Calculated properties

1. bixbyite yttrium oxide, (V_O + Al_Y) complex, charge -2, on the Y site with 6 O at 2.25 to 2.33 Å: DFT (r2SCAN) (remark: such values missed their lab check, which had only other elements) Y 3d binding energy shift from the defect-free crystal in the initial-state approximation, for one atom 3.0 Å from the defect centre (lower value of 2 site types at this distance) -0.58 eV, initial-state Y 3d core-level binding energy shift relative to the pristine crystal for an atom 3.0 Å from the defect center (higher value of 2 inequivalent site types at that distance) -0.46 eV, initial-state Y 3d core-level shift ΔEB with respect to the perfect crystal for the atom at 3.1 Å from the defect centre -0.52 eV, initial-state Y 3d core-level shift ΔEB with respect to the perfect crystal for the atom at 3.6 Å from the defect centre -0.58 eV, initial-state Y 3d core-level shift ΔEB with respect to the perfect crystal for the atom at 3.7 Å from the defect centre -0.52 eV, Y 3d binding energy shift from the defect-free crystal in the initial-state approximation, for one atom 4.1 Å from the defect centre (lower value of 2 site types at this distance) -0.80 eV
2. amorphous In-Zn-O with In:Zn = 2:1, O atom (neighbours In at 2.12 Å (which has 5 O), In at 2.13 Å (5 O), In at 2.42 Å (5 O), In at 2.49 Å (6 O); 2.44 Å from the defect) at an O vacancy (charge +2; the missing O was bonded to 4 In; nearest metals In at 2.4 Å, In at 2.4 Å, In at 2.7 Å, In at 2.9 Å and Zn at 3.6 Å), 1 eV broadening, energy scale calibrated to ZnO's measured peak: r2SCAN with half a core hole (remark: not checked against measurements; a learned potential made the glass) oxygen K-edge photoabsorption cross section at peak 1 of 3 1.11 Mb, O K-edge absorption cross section at the 2nd of 3 peaks 0.83 Mb, maximum cross-section of the 3rd of 3 peaks in the O K-edge absorption spectrum 0.42 Mb
3. reaction of surface-bound Si₂H₆ with one fluorine adatom to yield SiH₃SiH₂ and HF, both adsorbed, on the Si-terminated (210) face of HfSi (b axis shortest, a axis longest): optB88-vdW//rev-vdW-DF2 (remark: not checked against measurements; an adsorbate has partly split) reaction energy for separately adsorbed reactants and products 1.29 eV
4. amorphous In-Ga-Zn oxide (In:Ga:Zn = 2:3:1), Zn atom (bonded to 5 O; to 4 O without the defect; 3.67 Å from the defect) at interstitial H (charge -1; as H on metal; nearest metals In at 1.8 Å, Ga at 1.9 Å, In at 2.5 Å, Zn at 2.6 Å and In at 3.2 Å): DFT (r2SCAN) (remark: such values missed their lab check; a learned potential made the glass; usually not the lowest form at this charge) ⁶⁷Zn quadrupole coupling constant (C_Q) 19.3 MHz, ηQ 0.37
5. a parallel bilayer of CdI2-type PbCl2 in AbC BcA stacking, sites lettered from the bottom, anions in capitals: HSE06 on r2SCAN+rVV10 geometries (remark: not checked against measurements) calculated band gap 4.03 eV
6. H-covered AlN(0001̄) surface, reaction AlCH3(g) → AlCH3* (adsorption of a growth species), H on three top atoms in four, 1.00 nm² cell: HSE06-D3(BJ)//r2SCAN+rVV10 (remark: its k-points omit Γ, so the gap may be too wide) calculated E_gap of the thin slab (with surface states) before adsorption 4.04 eV, E_HOMO of the slab before adsorption, referenced to the vacuum level -4.78 eV, LUMO level of the slab before adsorption (vacuum level = 0) -0.74 eV
7. ligand-exchange pathway from GeH₂Cl₂ + AlH₃ to GeH₃Cl + AlH₂Cl in the gas phase: ωB97M-V//ωB97X-D3(BJ) Eckart tunneling correction factor for the highest transition state at 100 °C 1, Eckart tunneling correction factor for the highest transition state at 200 °C 1, Eckart tunneling correction factor for the highest transition state at 300 °C 1, Eckart tunneling correction factor for the highest transition state at 400 °C 1
8. vitreous Hf₂Si₂O₅N₂, one H2O molecule, at one cell's lowest site, centred 2.17 Å from the nearest atom of the undisturbed glass, closest contact H to O 1.76 Å, at rest: r2SCAN+rVV10 (remark: a learned potential made the glass; for the intact gas, which may also react with the glass) molecular Bader charge -0.03 e, maximum intramolecular bond distance 0.990 Å, max. glass-atom displacement 0.33 Å, deformation energy of the glass 0.79 eV